Calculated properties

| formula | case | functional | remark | energy relative to AbC AccA stacking [meV per unit cell] | interlayer spacing between the facing atomic planes [Å] | electrostatic potential step (vacuum above minus below) [mV] |
|---|---|---|---|---|---|---|
| bilayer of GaSe-type Ga2SSe (Se-Ga-Ga-S from the bottom) on HfS2 with its upper layer shifted 7/12 of the cell's long diagonal from AbC CbbC stacking | sites lettered from the bottom, anions in capitals, strained to a common lattice, AbC AccA is at 1/3 | r²SCAN+rVV10 | not checked against measurements | 17.23 | 3.289 | -208.1 |